DFT results

Formula	Symmetry	Case	Method	Result
AuCu5Sn6	P-31m	(11-20) surface, 10.8 Å film	HSE06	theoretical bandgap 0.0 eV
(100)-oriented SnCuAg2Se4 surface	I-4, #82	8.8-Å-thick slab	HSE06	average DOS within approximately ±0.2 eV of the Fermi level 0.309 states/eV per atom